Crystal, Symmetry, Case, Method, Remark, Result
Zn4BeS5, I-4m2, -, r²SCAN, -, maximum Pockels coefficient r_max 1.53 pm/V; maximum electro-optic figure of merit n³r 18.9 pm/V; largest electro-optic n³r normalised to the permittivity along the field 2.24 pm/V
orthorhombic Ge3Ru2, -, free carriers (electrons), r²SCAN + SOC, "The undoped crystal's own electrons and holes change the coefficient by 10 μV/K or more up to 10¹⁹ per cm³ at 600 K and up to 10²⁰ at 900 K, and the second set's often at heavier doping and lower temperature too. Those values, of which some even have their sign reversed, hang on the gap, and on giving electrons and holes the same relaxation time. In the DFT code and without spin-orbit coupling, HSE06 gives these bands a gap of 0.87 eV", maximum PF/τ at 300 K 9.7 ×10¹⁰ W/(m K² s); maximum PF/τ at 600 K 21 ×10¹⁰ W/(m K² s); maximum PF/τ at 900 K 31 ×10¹⁰ W/(m K² s)
rhombohedral CoF6Ti, "R-3, No. 148", -, r²SCAN+U, -, Co-projected ⟨ω_ph⟩ 216 cm^-1; Ti-projected ⟨ω_ph⟩ 366 cm^-1; F-projected ⟨ω_ph⟩ 298 cm^-1
rhombohedral InO3Sc, "R-3, No. 148", at 600 K, r²SCAN, -, a-axis lattice thermal conductivity of a single 100 nm grain 3.8 W/mK; κ_L along b in a single 100 nm grain 3.8 W/mK; grain-interior phonon thermal conductivity parallel to c at 100 nm grain size 3.4 W/mK